{"formula": "reaction of adsorbed W(OH) with adsorbed H to give adsorbed W and adsorbed H2O on the (110) surface of tungsten", "xc": "RPBE//rev-vdW-DF2", "remark": "this method puts whole depositions too far uphill", "ΔE_rxn (species adsorbed separately) [eV]": 1.56}
{"formula": "a-TiO2 with an OH site density of 4.1 sites/nm²", "case": "reaction [C4H9S]* + HfCl4 → Cl* + [C4H9S]HfCl3 at a full inhibitor layer of butanethiol (bound by BuSH + OH* → C4H9S* + H2O; 2.7 per nm²), 1.46 nm² cell", "xc": "r²SCAN+rVV10", "remark": "not checked against measurements; in the adsorbed product the ligand only bridges to the surface; one patch of a glass that a learned potential made", "reaction energy to the adsorbed products, relative to the separated reactants [eV]": -1.36}